Calculations on an isolated pair of neutral Mg and Te atoms (lowest electronic state found, spin-unrestricted) with scalar-relativistic r2SCAN yield a ⟨S²⟩ at 1.2 Å of 0.00, a ⟨S²⟩ at 1.3 Å of 0.00, a ⟨S²⟩ at 1.4 Å of 0.00, a ⟨S²⟩ at 1.5 Å of 0.00, a ⟨S²⟩ at 1.6 Å of 0.00 and a ⟨S²⟩ at 1.8 Å of 0.00.